Calculated properties

| compound | system | method | remark | initial-state oxygen 1s core-electron binding energy minus its mean value in the film without defects [eV] | initial-state O 1s core-level binding energy shift relative to the same atom in the defect-free structure [eV] |
|---|---|---|---|---|---|
| low-density a-InGaZnO₄ (ρ = 4.75 g/cm³) | O atom (bonded to 4 Zn; 3.64 Å from the defect) at an O vacancy (charge 0; the missing O was bonded to 1 In and 2 Ga; nearest metals Ga at 1.5 Å, In at 1.9 Å, Ga at 2.7 Å, Zn at 3.2 Å and Zn at 3.3 Å) | r2SCAN meta-GGA | not checked against measurements; a learned potential made the glass; with the core hole its sign may differ | -0.16 | -0.10 |